Simulation summary

At the PET-OMat-S (machine-learned potential) level, ordered Ta0.5Nb0.5CoSi2 in P-4m2 shows a lowest optical phonon at the zone centre (negative if imaginary) of -122.0 cm⁻¹.

According to WC, ScNiZnAl in F-43m has a density of states within about 0.2 eV of the Fermi level of 0.490 states/eV per atom and a mean Fermi velocity of 4.340 10⁵ m/s.

According to GGA-PBEsol, Mo3Al2 in P4/mbm (at a pressure of 10 GPa) has a density of states within about 0.2 eV of the Fermi level of 0.794 states/eV per atom.

According to r²SCAN0, CF5NS2 in P-1 (-1% (100) biaxial strain) has a calculated band gap of 5.69 eV.

At the r²SCAN level, Cu3BrI2 in Imm2 shows a calculated band gap of 1.38 eV.

At the PBEsol+D3(BJ) level, C4H8CuN2O4 in P21/c shows a magnetic moment of 0.05 μB/atom.

At the Stillinger-Weber (force field) level, ordered CdSe0.5Te0.5 in P3m1 shows a volume of 30.7 Å³/atom.

At the r²SCAN level, Pt2PdFe9 in P4/mmm shows a density of states within about 0.4 eV of the Fermi level of 0.862 states/eV per atom, a spin polarisation near the Fermi level of -69.33 % and a largest spin moment on one atom of 2.961 μB.

At the PET-MAD-S 1.6 (machine-learned potential) level, Cu2Ge3Se5 in R-3m shows an elastic constant C11 of 109.0 GPa, an elastic constant C12 of 63.26 GPa, an elastic constant C13 of 53.14 GPa, an elastic constant C33 of 115.9 GPa and an elastic constant C44 of 8.76 GPa.

According to PBEsol+DMFT, TiMoPt4Ag2 in P-4m2 (on the lattice of TiMoCo4Ag2) has a calculated band gap of 0.00 eV.

According to r²SCAN, MgZnO2 in R-3m has a density of 5.315 g/cm³, a mean distance to the nearest neighbour of 2.107 Å, a lattice constant a of 3.001 Å, a lattice constant c of 14.63 Å and a shortest distance from Zn to another atom of 2.141 Å.

According to HSE, Tl2NbO3F in I4mm (uniaxial ε_[100] = -1.5%, ε⊥ = 0) has a calculated smallest direct gap of 3.624 eV.

At the SCAN+rVV10 level, La2CuAu3Pb4 in P-4m2 (same cell size and shape as La2CuAu3Sn4) (remark: doubtful) shows a density of states within about 0.2 eV of the Fermi level of 0.324 states/eV per atom.

At the AM05 level, Pd4InSn2Sb in Pmm2 shows a calculated band gap of 0.00 eV.

At the r²SCAN-L level, Cu2SiSe3 in P21/c (remark: doubtful: it includes the strain energy of another functional's geometry) shows a formation energy of -0.25 eV/atom.

At the GGA-PBEsol level, VFeIrNi in Pmmm (+1% biaxial strain parallel to (001), zero out-of-plane strain) (remark: doubtful) shows a density of states within about 0.2 eV of the Fermi level of 0.587 states/eV per atom, a mean Fermi velocity of 3.261 10⁵ m/s, a spin polarisation near the Fermi level of -49.07 %, a largest spin moment on one atom of 2.156 μB, an energy relative to the unstrained cell of 3.625 meV/atom and a mean in-plane stress, positive in tension of 5.173 GPa.

At the SevenNet-l3i5 (machine-learned potential) level, GaB5P6 in P3m1 (-3% (10-10) biaxial strain) shows a volume of 12.3 Å³/atom.

At the GGA-PBEsol level, ScMnFe2C in P4/mmm (remark: doubtful) shows a lowest optical phonon at the zone centre (negative if imaginary) of 149.1 cm⁻¹.

At the MACE-MPA-0 (machine-learned potential) level, ordered Hf0.25Ti0.75O2 in C2/m shows a volume of 11.2 Å³/atom.

According to HSE, ordered Rb0.5K0.5HSO3 in P1 (ε_[001] = -1.5%, uniaxial) has a calculated band gap of 6.44 eV.

At the HSE level, CoCuAuNi2 in P4mm (-0.8% biaxial strain in the (001) plane) (remark: doubtful: the cell isn't fully relaxed) shows a calculated band gap of 0.00 eV.

According to HSE, Y3RuZn3Ge2 in P-62m has a formation energy of -0.67 eV/atom.

In experiments on CeS (Fm-3m), the density is 5.9 g/cm³ (cubic, 293 K) and a = 5.778 Å (cubic). At the GGA-PBEsol level, rock-salt CeS shows a density of 6.520 g/cm³, a mean distance to the nearest neighbour of 2.799 Å, a lattice constant a of 5.598 Å and a mean distance from the Ce site to its 6 nearest neighbours of 2.799 Å.

According to GGA-PBEsol, Cu3AuS2 in R32 (ε_[0001] = +1.5%, uniaxial) has a volume of 18.4 Å³/atom.